Simulation summary

We ran HSE06 ΔSCF on r2SCAN+rVV10 geometries on a surface O atom (bonded to H and Si; donating an H bond to O; 0.8 Å below the adsorbate-free surface's top heavy atom) beside reacted MeSO3H (split into CH3O3S (on Si) and H (on O)) on SiO₂ (amorphous, dried, strained and exposed Si, free OH: 1.4/nm²) (0.69 nm⁻² coverage) (remark: its lab check passed, but had no case like this; one small patch, and a learned potential made the glass; the surface is metastable, as it has a lower form; other products may be lower) and found that its E_B(O 1s) (adsorbate-free surface E_vac = 0, calibrated to one experimental line) is 538.11 eV and its XPS chemical shift of O 1s from the substrate component is -0.05 eV.

When a surface O atom (bonded to H and Al, and to B of the adsorbate; donating 2 H bonds to O; 0.3 Å above the adsorbate-free surface's top heavy atom) beside intact adsorbed BMe3 on surface-hydroxylated (0001) α-Al₂O₃ (areal density of bridging OH = 15.3 nm⁻²) (0.73 nm⁻² coverage) is calculated with r2SCAN ΔSCF on r2SCAN+rVV10 geometries (remark: its lab check passed, but had no case like this), the E_B(O 1s) (adsorbate-free surface E_vac = 0, calibrated to one experimental line) is 536.10 eV, the XPS chemical shift of O 1s from the substrate component is 1.86 eV, the O 1s core-level shift excluding final-state screening, relative to the same line of the substrate is 1.54 eV and the core-hole screening contribution to the O 1s BE shift relative to the substrate signal is 0.32 eV.

When a surface O atom (bonded to H and 2 Hf; donating an H bond to O; 0.1 Å above the adsorbate-free surface's top heavy atom) beside reacted H2O (split into OH (on Hf) and H (on O)) on bare monoclinic HfO2(-111) (coverage 0.76 per nm²) is calculated with HSE06 ΔSCF on r2SCAN+rVV10 geometries (remark: its lab check passed, but had no case like this; other products may be lower), the E_B(O 1s) (adsorbate-free surface E_vac = 0, calibrated to one experimental line) is 536.46 eV and the XPS chemical shift of O 1s from the substrate component is 0.98 eV.